First-principles data

Crystal & Case & Theory & Remark & Cu 2p3/2 binding energy (referenced to the Fermi level, calibrated to one measured line) [eV] & Cu 2p3/2 relative binding energy (substrate line set to zero) [eV] & Initial-state Cu 2p3/2 chemical shift referenced to the substrate signal [eV] & Final-state contribution to the Cu 2p3/2 core-level shift relative to the substrate peak [eV] \\
\hline
pristine Cu(111) & surface Cu atom (bonded to 9 Cu, and to Cl of the adsorbate; 0.1 Å above the adsorbate-free surface's top heavy atom; one of 4 alike) beside reacted Si2Cl6 (split into Cl5Si2 (on Cu) and Cl (on Cu)), surface concentration Γ = 1.14 nm⁻² & r2SCAN ΔSCF on r2SCAN+rVV10 geometries & its lab check passed, but had no case like this; other products may be lower & 932.60 & -0.20 & -0.32 & 0.12 \\